{"compound": "Sr2O(CN2)", "space_group": "R-3m", "method": "DFT-r2SCAN", "bulk modulus [GPa]": 75}
{"compound": "Mn3Ge2", "space_group": "R-3m", "method": "DFT-r2SCAN", "bulk modulus [GPa]": 72}
{"compound": "SrCaIrZn", "space_group": "R3m", "method": "r²SCAN+rVV10", "bulk modulus [GPa]": 31}
{"compound": "Sr2Bi", "space_group": "I4/mmm", "method": "r²SCAN+rVV10", "bulk modulus [GPa]": 28}
{"compound": "TaV4Sb4", "space_group": "I4/m", "method": "DFT-r2SCAN", "bulk modulus [GPa]": 54}
{"compound": "MgAu5Te", "space_group": "P4/mmm", "method": "DFT-r2SCAN", "bulk modulus [GPa]": 102}
{"compound": "Hf4Mn3Ru", "space_group": "P4/mmm", "method": "DFT-r2SCAN", "bulk modulus [GPa]": 145}
{"compound": "ordered Ta0.5Nb0.5W0.5Mo0.5", "space_group": "P4mm", "method": "DFT-r2SCAN", "bulk modulus [GPa]": 242}
{"compound": "RhV2Se4", "space_group": "C2/m", "method": "DFT-r2SCAN", "bulk modulus [GPa]": 79}
{"compound": "SrLa2Co", "space_group": "R-3m", "method": "DFT-r2SCAN", "bulk modulus [GPa]": 22}
{"compound": "BaZnAl2", "space_group": "R-3m", "method": "DFT-r2SCAN", "bulk modulus [GPa]": 42}
{"compound": "Nd3TaO7", "space_group": "Cmcm", "method": "DFT-r2SCAN", "bulk modulus [GPa]": 162}